Calculated properties

When AcZnIO$_{6}$ (P312, trigonal) is calculated with r²SCAN, the V$_{zz}$(I) is 0.42 ×10²¹ V/m², the asymmetry parameter of the electric field gradient at I is 0.00, the modulus of the iodine nuclear quadrupole coupling e²Qq/h is 6.98 MHz, the highest-frequency I NQR line is 2.10 MHz, the V$_{zz}$(O) is 13.7 ×10²¹ V/m² and the asymmetry parameter of the electric field gradient at O is 0.24.
We ran r²SCAN on La$_{5}$In$_{2}$Ga (Pbam, orthorhombic) and found that its reflectance at 450 nm is 57 %, its reflectance at 550 nm is 60 %, its reflectance at 633 nm is 60 % and its reflectance at 650 nm is 59 %.
We ran r²SCAN on Pd$_{8}$Bi$_{2}$Se (Immm, orthorhombic) and found that its Se 4p PDOS per atom integrated over occupied states is 4.2 and its occupied Se 4p band centre relative to E$_{F}$ is -5.65 eV.
We ran r²SCAN on Li2NbCl6 (Pnnm) and found that its electron density-of-states effective mass is 5.2 m_0, its CB effective density of states at 300 K is 2.9e+20 cm⁻³, its spacing of the two lowest conduction bands in the spin channel of the CBM is 0.00 eV, its valence band DOS mass is 20 m_0, its effective DOS N$_{v}$ (T = 300 K) is 2.3e+21 cm⁻³ and its energy offset ΔE to the next same-spin valence band is 0.00 eV.